Computed values

compound & case & functional & remark & surface energy (mean of both faces) [J/m2] & energy relative to the bulk monoclinic (P21/c) phase [meV per cation] & energy of the crystal that it was cut from relative to the bulk monoclinic (P21/c) phase [meV per cation] \\
\hline
slab model of the orthorhombic Pca21 Hf$_{0.5}$Zr$_{0.5}$O$_2$ (011) surface (free-standing, 8 cation layers) & c as the polar axis, Hf and Zr alternating plane by plane, 1 by 2 supercell of area 75 Å² with 1 O²⁻ shifted to its positive face from its negative face & one-shot HSE06 on r2SCAN+rVV10 orbitals and geometries & not checked against measurements & 1.54 & 515.6 & 66.1 \\